First-principles data

2H-MoS2 [P63/mmc], interstitial Al by hybrid DFT (HSE06) (remark: a lower state may be missing; this method missed its lab check on levels) => emission peak energy for radiative electron capture in charge state +2 0.89 eV
amorphous HfO$_2$ with a surface fluorine density of 6.7 nm⁻², C atom (bonded to 3 H and C) of intact adsorbed EtSH, surface coverage 0.84 nm⁻² by PBEsol ΔSCF on r2SCAN+rVV10 geometries (remark: its lab check passed, but had no case like this; one small patch, and a learned potential made the glass; the surface is metastable, as it has a lower form) => C 1s core-level binding energy (CLBE, from the surface's pre-adsorption vacuum level, aligned to one measured peak) 290.58 eV
amorphous In-Ga-Zn-O (In:Ga:Zn = 2:1:3), Zn atom (bonded to 4 O; 3.65 Å from the defect) at an O vacancy holding one H (charge -1; as H on metal; the missing O was bonded to 2 In and 2 Zn; nearest metals In at 2.2 Å, In at 2.3 Å, Zn at 2.4 Å, Ga at 2.9 Å and Zn at 3.0 Å) by HSE06 on r2SCAN geometries (remark: such values missed their lab check; a learned potential made the glass; it may ionize in a larger cell; metals trap two of the electrons, and in HSE06 such forms are almost never as stable as charge +1) => ⁶⁷Zn quadrupole coupling C_Q (eQV_zz/h) 31.1 MHz
substitutional N on an O site near the amorphous Al$_2$O$_3$/amorphous InGa$_3$Zn$_2$O$_8$ interface, 1.2 Å from interface 1 in a-Al$_2$O$_3$, coordinated by 2 Al and 1 Ga by hybrid DFT (HSE06) (remark: one site in one model; a metastable level; not converged with the cell's size; this method missed its lab check; includes rebonding) => charge transition level above the a-InGa$_3$Zn$_2$O$_8$ VBM for +2 → +1, at the fixed geometry of the initial charge state 3.53 eV, relaxation energy after the vertical transition from charge +2 to +1 2.09 eV, mass-weighted structural difference between the equilibrium geometries in charge states +2 and +1 7.0 amu^½ Å
one F atom on free-standing graphene with a six-atom hole (one ring) whose 6 rim atoms are replaced by O by transition-state theory on RPBE-D3(0) on r2SCAN+rVV10 geometries (remark: not checked against measurements; an electronic state is unsure; rough, by a factor of ten or more; no tunnelling) => log10 of the hopping rate in 1/s over the barrier through the sheet, from the landing position at 25 °C -10.6, log10 of the hopping rate in 1/s over the barrier through the sheet, from the landing position at 400 °C 2.9
gas-phase Al(CH$_3$)$_2$Cl + Si$_2$Cl$_6$ silylation product complex before separation into Al(SiCl$_3$)(CH$_3$)$_2$ and SiCl$_4$, singlet spin state by ωB97X-D3(BJ) => ΔS(298 K, 1 bar) relative to separated reactants -166.6 J/(mol K), Hirshfeld charge of the first reactant fragment 0.03 e
3C-GaP, cadmium–oxygen complex (Cd$_{Ga}$–O$_{P}$), charge -1, spin 1/2, about C3v symmetry, nucleus: Ga with 4 P at 2.36 to 2.37 Å, 7.9 Å from the atom with the most spin, mean of 6 alike by PBEsol on HSE06 geometries (remark: this charge is never the stable one; probably depends on the cell's size) => site spin magnetisation (Voronoi-cell integration) 0.006 electrons
lone N ad-atom on Rh(100) by r2SCAN+rVV10 (remark: the program warned about an electronic state) => adatom–Rh bond length (shortest) at the most stable site 2.01 angstrom, adsorption height at the most stable site, measured from the clean surface's topmost atom 0.77 angstrom, Bader charge at the most stable site -0.83 e, absolute Hirshfeld spin moment of the adatom at its most stable site 0.00 μ_B
single Pt atom adsorbed on clean RuAl(110), prior to any reaction with the substrate by DFT (PBEsol) (remark: the same calculation in r2SCAN+rVV10 missed its lab check; the program warned about an electronic state) => energy released on adsorbing a free atom from vacuum (positive if exothermic) 6.08 eV
a-GaZnO (Ga:Zn = 5:1), Zn atom (bonded to 4 O; 2.34 Å from the defect) at interstitial H (charge +1; as a hydroxyl; nearest metals Ga at 2.3 Å, Zn at 2.3 Å, Ga at 2.7 Å, Ga at 3.0 Å and Ga at 3.6 Å) by DFT (r2SCAN) (remark: such values missed their lab check; a learned potential made the glass) => ⁶⁷Zn quadrupole coupling C_Q (eQV_zz/h) -16.2 MHz, quadrupolar asymmetry 0.17
the reactant complex of the gas-phase silylation YCl3 + SiH2Cl2 → Y(SiHCl2)Cl2 + HCl, singlet by ωB97X-D3(BJ) => ΔS(298 K, 1 bar) relative to separated reactants -159.0 J/(mol K), Y–Cl bond length (additional bond between the reactants) 2.90 angstrom, Mayer bond order of the additional Y–Cl bond between the two reactants 0.24, Hirshfeld charge of the first reactant fragment -0.38 e
wurtzite GaN [P6$_3$mc, hexagonal], gallium-site manganese, charge +1, spin 3/2, about Cs symmetry, nucleus: Ga with 4 N at 1.93 to 1.95 Å, 3.23 Å from the atom with the most spin, mean of 2 alike by hybrid DFT (HSE06) (remark: the isotropic part lacks core polarization) => gallium-69 contact hyperfine constant 20.3 MHz, ⁶⁹Ga anisotropic hyperfine parameter b (A∥ = a + 2b) 1.66 MHz
MnCl$_2$(10-14) surface, reaction Mn* + 2 Cl* + 2 CH3COOH(g) → Mn vacancy + Mn(CH3COO)2(g) + 2 HCl(g) at a top Mn atom (originally bonded to 5 Cl), periodic surface cell, 1.58 nm² in area by r2SCAN+rVV10 (remark: this method missed its lab check on which materials etch) => total reaction energy per atom removed 3.13 eV
H-decorated V_O near the interface between the (100) face of orthorhombic Hf$_{0.5}$Zr$_{0.5}$O$_2$ and amorphous SiO$_2$, in orthorhombic Hf$_{0.5}$Zr$_{0.5}$O$_2$, 1.8 Å from interface 2 by hybrid DFT (HSE06) (remark: one site in one model; not checked against measurements) => H binding energy at fixed charge state q = +1 (free-atom reference, positive = bound) 3.62 eV, H binding energy at fixed charge state q = 0 (free-atom reference, positive = bound) 2.78 eV, H binding energy at fixed charge state q = -1 (free-atom reference, positive = bound) 2.98 eV, binding energy (positive if bound) relative to a free H atom (Fermi level at the CBM of orthorhombic Hf0.5Zr0.5O2) 2.32 eV
amorphous In-Ga-Zn oxide (In:Ga:Zn = 2:1:2), defect-free, quenched sample 6 by r2SCAN ΔSCF (remark: such values missed their lab check; a learned potential made the glass) => shift in the average binding-energy separation (O 1s minus In 3d) with respect to crystalline In$_2$O$_3$ 0.08 eV, Δ[E$_B$(O 1s) − E$_B$(Ga 2p)] (mean binding energies, relative to crystalline β-Ga$_2$O$_3$) -0.33 eV, shift in the average binding-energy separation (O 1s minus Zn 2p) with respect to crystalline ZnO -0.32 eV
hexagonal Si [P6$_3$/mmc, hexagonal], cleavage on the (0001) plane, lonsdaleite structure, fracture between atomic layers separated by 2.37 Å by DFT (r2SCAN) (remark: not checked against measurements) => sum of the unrelaxed surface energies of the two cleavage faces (γ$_1$ + γ$_2$) 3.27 J/m², σ$_{max}$ of the rigid traction–separation curve 22.9 GPa, displacement jump at peak traction 0.6 angstrom, unrelaxed work of separation per bond broken 2.59 eV